Calculated properties

[LAK on r2SCAN geometries] amorphous In-Ga-Zn oxide (In:Ga:Zn = 2:1:1), O atom (bonded to 3 In and 1 Ga; 3.41 Å from the defect) at an O vacancy holding one H (charge -1; as H on metal; the missing O was bonded to 3 In and 1 Zn; nearest metals Ga at 1.6 Å, In at 1.7 Å, In at 2.4 Å, Zn at 3.0 Å and In at 3.6 Å) (remark: such values missed their lab check; a learned potential made the glass; metals trap two of the electrons, and in HSE06 such forms are almost never as stable as charge +1): C_Q(¹⁷O) = 1.71 MHz
[DFT-PBEsol] Ruddlesden-Popper Sr2ZrO4, stress-free (remark: not checked against measurements): energy relative to 1 perovskite SrZrO3 + 1 rock-salt SrO = 83.4 meV per formula unit
[optB88-vdW//rev-vdW-DF2] reaction Mo(N(CH3)2)4* + O* → Mo(CH3NCH2)(N(CH3)2)3* + OH* on Mo(110) precovered with 9.1 O per nm², A = 1.75 nm² (remark: the same calculation in rev-vdW-DF2 missed its lab check on clean surfaces' barriers; the clean surface's cell may differ in width): TS energy shift, covered minus clean surface, gas-referenced = 0.94 eV
[scalar-relativistic ωB97M-V] an isolated pair of neutral B and Cd atoms, lowest electronic state found, spin-unrestricted (remark: unlike r2SCAN's): N↑ − N↓ at 0.35 Å separation = 1, N↑ − N↓ at 0.5 Å separation = 1, N↑ − N↓ at 0.9 Å separation = 1, N↑ − N↓ at 1 Å separation = 1, N↑ − N↓ at 1.5 Å separation = 1, N↑ − N↓ at 1.6 Å separation = 1
[rev-vdW-DF2] clean Si(001)-(2×1) surface, band of the Ge-H stretch of GeH bonded to three Si (one mode per cell) at the reacting site after the step AsH3(g) → AsH2* + H* (at neighbouring atoms of two dimers in one row (bare Si and bare Ge)), simulation cell of 2.4 nm² (remark: not checked against measurements; the product may have lower forms): infrared intensity per cell for polarization perpendicular to the surface = 16 km/mol
[harmonic transition-state theory on optB88-vdW//rev-vdW-DF2] the reaction Al(Me-amd)I* → AlI* + Me-amd* on Al/Ir-terminated IrAl(110), Me-amd: N,N'-dimethylacetamidinate (remark: the same calculation in rev-vdW-DF2 missed its lab check on barriers; DFT didn't follow the whole path): log10(kf/s⁻¹) at 200 °C = 5.5, log10(kf/s⁻¹) at 300 °C = 6.5, log10(kf/s⁻¹) at 400 °C = 7.2, log10 of the backward rate constant in site⁻¹ s⁻¹ at 300 °C and unit coverages = 13.1
[transition-state theory with Eckart tunneling on PBE0-D3(BJ)//ωB97X-D3(BJ)] the gas-phase oxidative addition PtCl2(CO)2 + H2O → PtH(OH)Cl2(CO)2 (remark: the same calculation in ωB97M-V missed its lab check on rates; may be far slower at low pressure): log10 k_HPL at 100 °C (k in cm³/molecule/s) = -50.1, log10 k_HPL at 200 °C (k in cm³/molecule/s) = -42.4, log10 k_HPL at 300 °C (k in cm³/molecule/s) = -37.3, log10 k_HPL at 400 °C (k in cm³/molecule/s) = -33.7
[r2SCAN+rVV10] clean Ru(0001), reaction Ru(EtCp)2 → C14H17Ru* + H* (by C-H scission; Ru(EtCp)2 = bis(ethylcyclopentadienyl)ruthenium) at a full inhibitor layer of aniline (bound by aniline → C6H6N* + ½ H2; 1.9 per nm²), less one molecule per cell,, supercell area of 1.57 nm²: Bader atomic charge of the Ru atom taking part in the reaction, at the transition state = 0.10 e, Bader atomic charge of the C atom taking part in the reaction, at the transition state = -0.25 e, Bader atomic charge of the H atom taking part in the reaction, at the transition state = -0.01 e
[scalar-relativistic MP2] neutral Ga atom interacting with a neutral Rh atom in vacuum, lowest-lying state found, measured from the free-atom dissociation limit (remark: not checked against measurements): interaction energy at a separation of 0.8 Å = 373.3 eV, interaction energy at a separation of 0.9 Å = 232.2 eV, interaction energy at a separation of 1 Å = 146.0 eV, interaction energy at a separation of 1.1 Å = 91.79 eV, interaction energy at a separation of 1.2 Å = 55.79 eV, interaction energy at a separation of 1.3 Å = 33.26 eV
[transition-state theory on r2SCAN+rVV10] amorphous Si2N2O slab bearing NH2 (1.7 nm⁻²), OH (3.4 nm⁻²) and NH (3.4 nm⁻²), reaction O-H* + Ru(tmm)(CO)3 → O-Ru(CO)3(tmm·H)* (Ru(tmm)(CO)3 = tricarbonyl(trimethylenemethane)ruthenium), 1.18 nm² periodic slab, gas held at 10 Pa (remark: this method missed its lab check on sticking probabilities; its edge-sharing tetrahedra may be unusually reactive; one patch of a glass that a learned potential made; the product can fall back, so it assumes a further step that takes 1 s; the slab has a lower form): log₁₀ of the net reaction rate per surface site (s⁻¹) at 150 °C, side reactions ignored = -8.3, log₁₀ of the net reaction rate per surface site (s⁻¹) at 250 °C, side reactions ignored = -9.4, log₁₀ of the net reaction rate per surface site (s⁻¹) at 350 °C, side reactions ignored = -10.1, log₁₀ of the net reaction rate per surface site (s⁻¹) at 450 °C, side reactions ignored = -10.6
[B3LYP-D4/C-PCM with no outer waters] [BiCl5(H2O)]²⁻ in aqueous solution, singlet state, octahedral geometry: O–H distance for the bond involving the most positive hydrogen atom = 0.972 Å, ZPVE = 70.3 kJ/mol, coordination number of the Bi center = 6
[ωB97M-V/C-PCM//B3LYP-D4] the aqueous cleavage of the Si-N bond of Si(NH2)3-NHSiF3 (a cluster model of silicon nitride) by HF2⁻, 3 further explicit waters, etchant at 1 mol/L, associative path (remark: this method missed its lab check; probably overstates the barrier, as another protonated group would leave first; ωB97M-V's Si-N barriers are far below those from measured etch rates): free energy of activation ΔG_act (25 °C, max. rise from reactants or any prior minimum) = 82.6 kJ/mol, per-bond log10 TST rate (rate in s⁻¹) for 1 M etchant at T = 25 °C = -1.7
[DD-r2SCAN] baddeleyite (ZrO2), Tc at the Zr position (Tc(Zr)), energetically preferred configuration in each charge state (remark: not checked against measurements): acceptor ionization energy (0/−1) = 4.39 eV, pressure coefficient of the energy separation from the VBM up to the (0/-1) level = 20 meV/GPa, ∂(E_CBM − ε(0/-1))/∂P = -18 meV/GPa
[r2SCAN+rVV10] freestanding HfO2 membrane with (010) faces and 6 cation layers, derived from the polar oIII polymorph (Pca2_1), c-axis polarization, 1 NH3 added to each side of the slab, in-plane cell area 26 Å² (remark: not checked against measurements; sensitive to the arrangement of H): size of the vacuum-level shift from one face to the other = 0.01 eV, ionization energy shift with respect to the bare film (referenced to the bulk band edge, average of both faces) = -2.06 eV
[RPBE on rescaled rev-vdW-DF2 geometries] Ni in place of one Co atom 0.9 Å below the Co/Si-terminated CoSi(100) surface (remark: the same calculation in rev-vdW-DF2 missed its lab check on pure metals): segregation energy relative to the equivalent site 4.3 Å below the surface (negative if this site is favored) = -0.06 eV
[CCSD(T)//ωB97X-D3(BJ)] the gas-phase dissociative electron attachment e⁻ + GaMe2(OEt) → GaMe2 + OEt⁻ (remark: not checked against measurements): 0 K thermochemical threshold energy = 2.57 eV